First-principles data

According to LDA, a sheet of GeSSe (remark: doubtful) has a work function φ of 5.96 eV.
According to PBE, a neutral N vacancy in TiZrN2 (R-3m) (28-atom cell) has a mean outward NN displacement Δr around the defect of 0.087 angstrom and a maximum host-atom displacement Δr_max of 0.124 angstrom.
According to PET-OMat-S (machine-learned potential), InGaAl2Sb4 (Pm) has a volume of 31.7 Å³/atom.
At the MACE-MPA-0 (machine-learned potential) level, Mg5HgSTe2Se3 (Cm) shows a bulk modulus B_0 of 41 GPa.
At the r2SCAN level, Al12P9Sb2As (Cm) shows a calculated E_g of 0.82 eV.
According to PBE, BaMn2Sb2 (I4/mmm) (remark: not the ground state) has a magnetic moment per atom of 1.41 μB per atom.
At the SevenNet-l3i5 (machine-learned potential) level, the CdZnTe2 (11-20) surface (P3m1) (9.0 Å slab) shows a surface energy of 0.14 J/m2.
According to PBEsol, a neutral vacant aluminum site (next to 2 Cu and 5 Pt) in Pt3CuAl4 (R3) (cell size N_atoms = 32) (remark: doubtful) has a density of electronic states g(E) within roughly 0.4 eV on either side of the Fermi level of 0.166 states/eV per atom.